Simulation summary

Formula & Symmetry & Case & Theory & Calculated band-gap energy [eV] & experiment \\
\hline
LuSc$_3$In$_2$F$_{14}$ & Imm2, No. 44 & - & N12-SX & 5.1 & - \\
InAl2P3 & C2/m & at 1 GPa & HSE06 hybrid DFT & 1.2 & - \\
Ge$_7$C & Pmm2, No. 25 & +3% biaxial strain in the (010) plane & HSE06 hybrid DFT & 0.0 & - \\
InGa$_3$Al$_2$N$_6$ & C222, No. 21 & - & DFT (PBEsol) & 1.8 & - \\
Au$_2$GaSn$_2$ & Cmc2$_1$, No. 36 & +1.2% uniaxial strain along [010] & HSE06 hybrid DFT & 0.0 & - \\
Au$_2$CuIn & P4/mmm, No. 123 & - & DFT-LDA & 0.0 & - \\
Cr$_2$N & P4$_2$/mnm, No. 136 & - & MS-B86bl & 0.0 & Cr2N (P-31m): band gap 0 eV (metallic, no gap) \\
Pt$_2$S$_2$SeTe & P2$_1$/m, No. 11 & - & HSE06 hybrid DFT & 0.0 & - \\